transition-state theory on r2SCAN+rVV10 (no better than guessing on published processes) run on clean Mo(110) vs. AlN(0001) with 75% of the top-layer Al atoms capped by NH2 and the other 25% by NH3, initial uptake of bis(acetylacetonato)dioxomolybdenum with no inhibitor, gas-phase precursor at a pressure of 10 Pa (remark: this method missed its lab check on sticking probabilities; first steps on ideal surfaces, not a film's selectivity; the limits are for a further step that takes 1 s or no time; this approach missed its lab check on selectivity; uptake on AlN may be too high; uptake on Mo(110) may be too high) finished: lower bound on the orders of magnitude by which uptake is faster on Mo(110) than on AlN at 150 °C = 11.6, lower bound on the orders of magnitude by which uptake is faster on Mo(110) than on AlN at 250 °C = 10.9, lower bound on the orders of magnitude by which uptake is faster on Mo(110) than on AlN at 350 °C = 10.4, log10(uptake rate on Mo(110) / uptake rate on AlN) at 150 °C, upper limit = 14.3, log10(uptake rate on Mo(110) / uptake rate on AlN) at 250 °C, upper limit = 15.6, log10(uptake rate on Mo(110) / uptake rate on AlN) at 350 °C, upper limit = 14.7